Calculated properties

At the binary-encounter-Bethe (BEB) theory on G0W0 levels//ωB97X-D3(BJ) level, gaseous HfMe(OMe) (name: methoxo(methyl)hafnium) (remark: not checked against measurements) shows a total electron-impact ionization cross section at 50 eV of 14.0 Å², a total electron-impact ionization cross section at 70 eV of 14.3 Å², a total electron-impact ionization cross section at 100 eV of 13.6 Å², a total electron-impact ionization cross section at 200 eV of 10.6 Å², a total electron-impact ionization cross section at 500 eV of 6.15 Å² and a total electron-impact ionization cross section at 1000 eV of 3.72 Å². At the binary-encounter-Bethe (BEB) theory on G0W0 levels//ωB97X-D3(BJ) level, gaseous Al(iPr)2 (name: diisopropylaluminium) (remark: not checked against measurements) shows a total electron-impact ionization cross section at 50 eV of 21.6 Å², a total electron-impact ionization cross section at 70 eV of 22.2 Å², a total electron-impact ionization cross section at 100 eV of 21.1 Å², a total electron-impact ionization cross section at 200 eV of 16.2 Å², a total electron-impact ionization cross section at 500 eV of 9.25 Å² and a total electron-impact ionization cross section at 1000 eV of 5.55 Å². At the binary-encounter-Bethe (BEB) theory on G0W0 levels//ωB97X-D3(BJ) level, gaseous TaCl2I (name: dichloroiodotantalum) (remark: not checked against measurements; a ground state's spin is unsure) shows a total electron-impact ionization cross section at 50 eV of 17.2 Å², a total electron-impact ionization cross section at 70 eV of 17.4 Å², a total electron-impact ionization cross section at 100 eV of 16.3 Å², a total electron-impact ionization cross section at 200 eV of 12.2 Å², a total electron-impact ionization cross section at 500 eV of 6.89 Å² and a total electron-impact ionization cross section at 1000 eV of 4.11 Å². At the binary-encounter-Bethe (BEB) theory on G0W0 levels//ωB97X-D3(BJ) level, gaseous Co(vtms)(CO)2(NO) (name: dicarbonyl(nitrosyl)(vinyltrimethylsilane)cobalt) (remark: not checked against measurements; spin-contaminated) shows a total electron-impact ionization cross section at 50 eV of 28.3 Å², a total electron-impact ionization cross section at 70 eV of 30.7 Å², a total electron-impact ionization cross section at 100 eV of 30.7 Å², a total electron-impact ionization cross section at 200 eV of 25.6 Å², a total electron-impact ionization cross section at 500 eV of 15.7 Å² and a total electron-impact ionization cross section at 1000 eV of 9.75 Å². According to binary-encounter-Bethe (BEB) theory on G0W0 levels//ωB97X-D3(BJ), gaseous RhCp(NH3) (name: ammine(cyclopentadienyl)rhodium) (remark: not checked against measurements) has a total electron-impact ionization cross section at 50 eV of 25.2 Å², a total electron-impact ionization cross section at 70 eV of 26.0 Å², a total electron-impact ionization cross section at 100 eV of 25.0 Å², a total electron-impact ionization cross section at 200 eV of 19.7 Å², a total electron-impact ionization cross section at 500 eV of 11.5 Å² and a total electron-impact ionization cross section at 1000 eV of 6.97 Å². According to binary-encounter-Bethe (BEB) theory on G0W0 levels//ωB97X-D3(BJ), gaseous CrCp(NH2) (name: amido(cyclopentadienyl)chromium) (remark: not checked against measurements) has a total electron-impact ionization cross section at 50 eV of 18.3 Å², a total electron-impact ionization cross section at 70 eV of 19.4 Å², a total electron-impact ionization cross section at 100 eV of 19.0 Å², a total electron-impact ionization cross section at 200 eV of 15.3 Å², a total electron-impact ionization cross section at 500 eV of 9.18 Å² and a total electron-impact ionization cross section at 1000 eV of 5.62 Å². According to binary-encounter-Bethe (BEB) theory on G0W0 levels//ωB97X-D3(BJ), gaseous RhCp(C2H4)(CO) (name: carbonyl(cyclopentadienyl)(ethylene)rhodium) (remark: not checked against measurements) has a total electron-impact ionization cross section at 50 eV of 26.3 Å², a total electron-impact ionization cross section at 70 eV of 27.8 Å², a total electron-impact ionization cross section at 100 eV of 27.1 Å², a total electron-impact ionization cross section at 200 eV of 21.7 Å², a total electron-impact ionization cross section at 500 eV of 12.9 Å² and a total electron-impact ionization cross section at 1000 eV of 7.84 Å². At the binary-encounter-Bethe (BEB) theory on G0W0 levels//ωB97X-D3(BJ) level, gaseous Ga(PH3) (name: (phosphine)gallium) (remark: not checked against measurements) shows a total electron-impact ionization cross section at 50 eV of 9.94 Å², a total electron-impact ionization cross section at 70 eV of 9.74 Å², a total electron-impact ionization cross section at 100 eV of 8.94 Å², a total electron-impact ionization cross section at 200 eV of 6.72 Å², a total electron-impact ionization cross section at 500 eV of 3.95 Å² and a total electron-impact ionization cross section at 1000 eV of 2.45 Å². At the binary-encounter-Bethe (BEB) theory on Hartree-Fock orbitals with an ωB97M-V threshold level, gaseous Mg(NH2)(NHtBu) (name: amido(tert-butylamido)magnesium) (remark: not checked against measurements) shows a total electron-impact ionization cross section at 50 eV of 17.5 Å², a total electron-impact ionization cross section at 70 eV of 18.5 Å², a total electron-impact ionization cross section at 100 eV of 17.9 Å², a total electron-impact ionization cross section at 200 eV of 14.1 Å², a total electron-impact ionization cross section at 500 eV of 8.22 Å² and a total electron-impact ionization cross section at 1000 eV of 4.97 Å². At the binary-encounter-Bethe (BEB) theory on G0W0 levels//ωB97X-D3(BJ) level, gaseous Ru(Me-amd)2 (name: bis(N,N'-dimethylacetamidinato)ruthenium) (remark: not checked against measurements) shows a total electron-impact ionization cross section at 50 eV of 39.1 Å², a total electron-impact ionization cross section at 70 eV of 41.0 Å², a total electron-impact ionization cross section at 100 eV of 39.7 Å², a total electron-impact ionization cross section at 200 eV of 31.5 Å², a total electron-impact ionization cross section at 500 eV of 18.5 Å² and a total electron-impact ionization cross section at 1000 eV of 11.2 Å². At the binary-encounter-Bethe (BEB) theory on G0W0 levels//ωB97X-D3(BJ) level, gaseous In(NEtMe)3 (name: tris(ethylmethylamido)indium) (remark: not checked against measurements) shows a total electron-impact ionization cross section at 50 eV of 37.8 Å², a total electron-impact ionization cross section at 70 eV of 39.9 Å², a total electron-impact ionization cross section at 100 eV of 38.8 Å², a total electron-impact ionization cross section at 200 eV of 30.9 Å², a total electron-impact ionization cross section at 500 eV of 18.2 Å² and a total electron-impact ionization cross section at 1000 eV of 11.1 Å².